Calculated properties

Compound  System  Functional  Remark  Result
antiparallel-stacked heterobilayer of HfS₂ atop GaS with the stacking sequence AbbA AcB  sites lettered from the bottom, anions in capitals, strained to a common lattice  optB86b-vdW  not checked against measurements; sensitive to the choice of valence shells  total energy relative to the AbbA BaC-stacked bilayer 56.88 meV per unit cell; vertical distance between the nearest atomic planes of adjacent layers 3.597 Å
antiparallel bilayer of PtSe2 on GaSe midway between AbbA BaC and AbbA CbA stacking  sites lettered from the bottom, anions in capitals, strained to a common lattice  r2SCAN+rVV10  not checked against measurements  total energy relative to the AbbA BaC-stacked bilayer 16.21 meV per unit cell; vertical distance between the nearest atomic planes of adjacent layers 3.314 Å; electrostatic potential of the top vacuum region relative to the bottom one -135.8 mV
antiparallel bilayer of ZrSe2 on GaSe midway between AbbA BaC and AbbA CbA stacking  sites lettered from the bottom, anions in capitals, strained to a common lattice  HSE06-D3(BJ) on r2SCAN+rVV10 geometries  not checked against measurements; sensitive to the layer spacing, which this method didn't relax  total energy relative to the AbbA BaC-stacked bilayer 8.34 meV per unit cell
an antiparallel bilayer of CdI2-type CaCl2 on InSe midway between AbbA BaC and AbbA CbA stacking  sites lettered from the bottom, anions in capitals, strained to a common lattice  rev-vdW-DF2  not checked against measurements; sensitive to the choice of valence shells  total energy relative to the AbbA BaC-stacked bilayer 17.57 meV per unit cell; vertical distance between the nearest atomic planes of adjacent layers 3.191 Å
an antiparallel bilayer of SnSe2 on GaSe in AbbA AcB stacking  sites lettered from the bottom, anions in capitals, strained to a common lattice  LDA  not checked against measurements  total energy relative to the AbbA BaC-stacked bilayer 67.26 meV per unit cell; vertical distance between the nearest atomic planes of adjacent layers 3.747 Å; electrostatic potential of the top vacuum region relative to the bottom one -56.4 mV